First-principles data

Within r2SCAN+rVV10, Pb(001) on Ta2O5(110) (B-type pentoxide structure) (remark: this method failed a lab check: a work of adhesion's change between two substrates) is found to have a separation work of 0.54 J/m², a metal–substrate work of adhesion W_a (not exceeding 2σ_metal) of 0.54 J/m² and an equilibrium contact angle of 80 degrees.
Within r2SCAN+rVV10 with HSE06 band edges, Pt(111) on NaCl(110) (rock salt structure) is found to have a Schottky barrier height for electrons of 3.36 eV.